Computed values

compound; space group; case; functional; result
Sm₃Au₃Bi₄; I4̄3d; C(Bi), in the growth regime where the defect forms most readily; r²SCAN+rVV10 with HSE06 band edges; "formation energy (charge +1, Fermi level at VBM) 4.27 eV; formation energy (charge 0, Fermi level at VBM) 4.47 eV; formation energy (charge -1, Fermi level at VBM) 4.67 eV"
Ba₂Sr₃InAl₅(101̄0) surface; P6̄m2; outermost layer half a plane of Ba, subsurface 2 Al; DFT (r2SCAN); E_vac − EF 2.32 eV